Ti2CN (space group Cm) | DFT-PBEsol | density of electronic states g(E) within roughly 0.4 eV on either side of the Fermi level 0.306 states/eV per atom | relative energy vs. C2/m ordering 5.543 meV/atom
monoclinic O$_5$SnW (space group No. 9), pressure: 4 GPa | MS2 | V/N 11.6 Å3/atom